Simulation summary

Calculations on the (31-40)-plane 180° domain wall of wz-BN (an IDB* with a kink every 3½ cells, whose step moves those kinks, at -4% biaxial strain across the polar axis) with HSE06 on r²SCAN+rVV10 geometries (remark: not checked against measurements) yield a domain wall energy of 1088.1 mJ/m².
With HSE06 on r²SCAN+rVV10 geometries, we obtain for the (11-20)-plane 180° domain wall of wz-Al0.750Y0.250N (the armchair inversion boundary, one random arrangement of 240 sites) (remark: not checked against measurements) a domain wall energy of 222 mJ/m².
Calculations on the 180° domain wall on (010) in polar orthorhombic (Pca21) HfO2 (with the tetragonal pattern reversed and the polar layers in register, which is locally Pbca) with r²SCAN (remark: not checked against measurements) yield a domain wall energy of -27.4 mJ/m², a wall-migration energy barrier for a single step of the entire wall, with O moving across the cation plane of 245.9 mJ/m² and a ΔP across the domain wall (oxygen crossing the cation plane) of 138.7 μC cm⁻².
Calculations on the 180° domain wall on (110) in polar orthorhombic (Pca21) Hf0.5Zr0.5O2 (with the tetragonal pattern kept and the polar layers shifted by half a cell, cations ordered in planes that alternate along b) with r²SCAN+rVV10 (remark: not checked against measurements; the cell's two walls differ) yield a domain wall energy of 396.1 mJ/m², a wall-migration barrier for the entire wall advancing one step, each O staying in its own cation tetrahedron of 27.4 mJ/m² and an intrinsic coercive field for rigid wall motion at 0 K, with O atoms staying within their cation tetrahedra of 1.7 MV/cm.